DFT results

rSCAN run on CrFeBr6, nanosheet, in-plane ε_xx = ε_yy = +1.6% (remark: not the ground state) finished: magnetization M = 1.0 Bohr magnetons per atom
GGA-PBE run on orthorhombic WVO4 [No. 65], ε_[100] = -3%, uniaxial finished: magnetization M = 0.0 Bohr magnetons per atom